Computed values

AlN(0001), with three F for every four top Al atoms, Al atom (bonded to 2 C and Cl, and to F of the surface) of intact adsorbed AlMe2Cl, coverage 1.00 per nm² | PBEsol ΔSCF on r²SCAN+rVV10 geometries (remark: its lab check passed, but had no case like this; the slab has an unscreened polarization field; the slab's own field lowers the top's lines by roughly 0.55 eV against the substrate's; at best metastable, as a reacted form is lower; a bond of the surface opens) | core-level Al 2p3/2 binding-energy shift (relative to the substrate's own line): 1.09 eV